Computed values

crystal	case	functional	remark	IR intensity per cell with the field normal to the surface [km/mol]
(2×1) reconstruction of clean Si(001)	band of the Ge-H stretch of GeH bonded to three Si (one mode per cell) at the reacting site after the step AsH3(g) → AsH2* + H* (at the two atoms of one dimer (bare Si and bare Ge)), A_cell = 2.4 nm²	rev-vdW-DF2	not checked against measurements; the product may have lower forms	18
α-cristobalite SiO2(101) with 4.9 single silanols per nm²	band of the C-C stretch of CH bonded to two C and Hf (2 modes per cell) at the reacting site after the step O-H* + HfCp(NMe2)3 → O-Hf(C5H5)(NMe2)2* + HNMe2, 1.6 nm² cell	r2SCAN+rVV10	not checked against measurements; the product may have lower forms	0.0